Computed values

Crystal & Space group & Functional & Result \\
\hline
KPuIrO$_{6}$ & C2/m & r²SCAN & NN Ir–O separation 1.88 Å; NN Pu–O separation 1.96 Å; NN K–O separation 2.89 Å \\
Ga$_{2}$Se$_{2}$S & Cc & r²SCAN & NN Ga–Se separation 2.33 Å; NN Ga–S separation 2.34 Å \\
Zr$_{3}$Pd$_{2}$PtIn$_{3}$ & P$\bar{6}$2m & r²SCAN & NN Pt–In separation 2.72 Å; NN Pd–In separation 2.75 Å; NN Zr–Pd separation 2.93 Å \\
Mg3Ru3Ge2Si & P-62m & r²SCAN & NN Ru–Si separation 2.43 Å; NN Ru–Ge separation 2.58 Å; NN Mg–Si separation 2.65 Å \\
Tm6IO12 & R-3 & r²SCAN & NN I–O separation 2.01 Å; NN Tm–O separation 2.16 Å \\
KLiFe$_{2}$P$_{2}$ & P4mm & r²SCAN & NN Fe–P separation 2.30 Å; NN Li–Fe separation 2.66 Å; NN K–P separation 3.23 Å \\
RhPt$_{3}$Bi$_{4}$ & P2/m & r²SCAN & nearest-neighbour spacing d(Pt–Pt) 2.79 Å; NN Rh–Pt separation 2.79 Å; NN Rh–Bi separation 2.82 Å \\
Cr$_{2}$TiSe$_{6}$ & C2/m & r2SCAN+rVV10 & NN Cr–Se separation 2.48 Å; NN Ti–Se separation 2.54 Å \\